DFT results

Crystal	Symmetry	System	Method	Remark	Static k value	lab value
GeSe2O6	P2_1/c	(100)-plane biaxial strain: +1%, cell clamped out of plane	DFT (PBEsol)	-	8.3	-
zinc silicon nitride	R3m	-	DFT (PBEsol)	doubtful	10.9	-
CaBiBO4	C2/m	-	r2SCAN meta-GGA	-	20.0	-
Na2HgSe2	I4/mmm	-0.8% isotropic strain within the (001) plane	DFT (PBEsol)	-	7.7	-
Cs2SiCl5Br	I4mm	-	r2SCAN meta-GGA	-	5.2	-
Ag2ScF5	Immm	at 3 GPa	DFT (PBEsol)	-	9.8	-
double perovskite Ba2ScSbO6	-	+1.5% isotropic strain within the (001) plane	DFT (PBEsol)	-	26.1	unstrained Ba2ScSbO6 (tetragonal): static permittivity = 24.3 (at 1 MHz)
Sr5SSe4	I4/mmm	under 2 GPa pressure	r2SCAN meta-GGA	-	10.0	-
Ba2YTaO6	C2/m	-	DFT (PBEsol)	-	38.3	Ba2YTaO6 (Fm-3m): static permittivity = 37.3 (ceramic, microwave frequency)
CsY2TlSe4	P-6m2	+0.5% [0001] uniaxial strain	DFT (PBEsol)	-	15.8	-
alpha-divanadium pentoxide	Pmmn	+1.5% [010]/[100] shear strain	r2SCAN meta-GGA	-	16.6	unstrained V2O5 (Pmmn): static permittivity = 13.84
LaAuO3	Ama2	-	DFT (PBEsol)	-	14.1	-